formula	symmetry	method	remark	total magnetic moment per atom [μ_B/atom]
SiO2	P42/nmc, No. 137	r²SCAN	-	0.00
Mg7Ge2Bi2	R-3m, No. 166	HSE06	-	0.00
Mg3Al2B8O	R-3m	r²SCAN	-	0.00
Ge3P4	Pnma, No. 62	HSE06	-	0.00
KAlSnSb2	P3m1, No. 156	r²SCAN+rVV10	-	0.00
SiP	P63/mmc	r²SCAN	-	0.00
Ga3AlO6	R-3, No. 148	r²SCAN	-	0.00
Ca3Zr2O7	Cmcm, No. 63	r²SCAN+rVV10	-	0.00
PtTe2	P-3m1	r²SCAN+D4	-	0.00
Cu7Zn2Al	Amm2	r²SCAN	-	0.00
BaBe4As3	P4/mmm, No. 123	PBEsol	-	0.00
BaAu2Sn2	P4/nmm, No. 129	r²SCAN	-	0.00
CsTl2CuTiTe4	P212121, No. 19	PBEsol	-	0.00
LaPt4Cu	P-6m2, No. 187	r²SCAN	-	0.00
ErHSe	P-6m2, No. 187	r²SCAN	4f moments left out	0.00
Bi2O3	Pnma	r²SCANh	-	0.00
Li2Zn3Ge3O4N4	P2221, No. 17	HSE06	-	0.00
ScTa2B6	P6/mmm	r²SCAN	-	0.00
La3Ni2B2N3	I4/mmm, No. 139	r²SCAN	-	0.00
ScTiFeCo	F-43m, No. 216	r²SCAN	-	0.00
RbPbAt3	R3c, No. 161	r²SCAN+rVV10	-	0.00
KSbSeS	P1, No. 1	r²SCAN+rVV10	-	0.00
CsK8Br	P3m1, No. 156	optB86b-vdW	-	0.00
Li5Be2B2	P-3m1, No. 164	r²SCAN	-	0.00